First-principles data

Crystal	Case	Functional	Volume per atom [Å3/atom]
spinel ZnNi2O4	spins ferromagnetic	PBE	10.1